Simulation summary

[optB88-vdW] CsRb2TaTe4 (I-42m): heat of formation = -0.86 eV per atom
[DFT (r2SCAN)] Mo6RuCo (Pm-3): heat of formation = 0.09 eV per atom
[DFT (r2SCAN)] Ca5Ga (P4/mmm): heat of formation = -0.17 eV per atom
[DFT (LDA)] CrMo (Fd-3m): heat of formation = 0.09 eV per atom
[PET-OMat-S (machine-learned potential)] Ca3YLu2Rh6 (Cmmm): heat of formation = -0.65 eV per atom
[DFT (r2SCAN)] ZrPtAl (P-62m) (remark: doubtful: it relaxed to a cell whose proportions differ from the given one's by over 8%): heat of formation = -1.15 eV per atom
[r²SCAN+SOC] Ga4AlP4As (I-4m2): heat of formation = -0.55 eV per atom
[PET-OMat-S (machine-learned potential)] KCdP (P6_3/mmc): heat of formation = -0.36 eV per atom
[MACE-MPA-0 (machine-learned potential)] Ga4P2AsSb (P3m1): heat of formation = -0.29 eV per atom
[hybrid DFT (HSE06)] CuAu2Zn (P4/mmm): heat of formation = -0.19 eV per atom
[DFT (r2SCAN)] Rb4NbO4 (C2/m): heat of formation = -1.76 eV per atom
[MACE-MPA-0 (machine-learned potential)] AuInPd2 (P4mm): heat of formation = -0.29 eV per atom
[hybrid DFT (HSE06)] MoTiCN (P2/m): heat of formation = -0.76 eV per atom
[WC] Ru2PtAl3 (Cmmm) (remark: doubtful: it includes the strain energy of another functional's geometry): heat of formation = -0.86 eV per atom
[hybrid DFT (HSE06)] W2TaAl (P4_2/mmc) (remark: doubtful: it includes the strain energy of another functional's geometry): heat of formation = -0.13 eV per atom
[hybrid DFT (HSE06)] MgGa2Se4 (Fd-3m): heat of formation = -0.76 eV per atom
[hybrid DFT (HSE06)] Zr4AlSn (I422) (remark: doubtful: it includes the strain energy of another functional's geometry): heat of formation = -0.48 eV per atom
[PET-MAD-S 1.6 (machine-learned potential)] RaAu2Br6 (Immm): heat of formation = -1.04 eV per atom
[DFT (r2SCAN)] β-Bi2Ti4O11: heat of formation = -2.75 eV per atom
[hybrid DFT (HSE06)] CuTaGe (I4/mmm): heat of formation = -0.25 eV per atom
[hybrid DFT (HSE06)] CuIn4Sb (C2/m) (remark: doubtful: it includes the strain energy of another functional's geometry): heat of formation = 0.08 eV per atom
[hybrid DFT (HSE06)] Al2Sn2Se3S (Fmm2): heat of formation = -0.69 eV per atom
[DFT (LDA)] Pb4Se3Te (Cmmm): heat of formation = -0.47 eV per atom
[hybrid DFT (HSE06)] SrPbO2 (Pmc21) (remark: doubtful: it includes the strain energy of another functional's geometry): heat of formation = -1.86 eV per atom
[SevenNet-0 (machine-learned potential)] Zr3RhPd2Al3 (P-62m) (remark: doubtful: it relaxed to a cell whose proportions differ from the given one's by over 8%): heat of formation = -0.82 eV per atom
[DFT (r2SCAN)] Ag2ScGaSSe3 (P1): heat of formation = -0.87 eV per atom
[optB88-vdW] Cu2InGaTe2Se2 (P1) (remark: doubtful: it includes the strain energy of another functional's geometry): heat of formation = -0.34 eV per atom
[DFT (r2SCAN)] InTi2Mo (P4/mmm): heat of formation = -0.30 eV per atom
[DFT-PBEsol] Co2CuAl3 (C2/m): heat of formation = -0.47 eV per atom
[rVV10] ReWS3Se (P3m1): heat of formation = -0.54 eV per atom
[DFT-PBEsol] RbBe3ZnPAs2 (Pmm2): heat of formation = -0.26 eV per atom
[optB86b-vdW] Hf2CoN (Cmcm) (remark: doubtful: it includes the strain energy of another functional's geometry): heat of formation = -1.08 eV per atom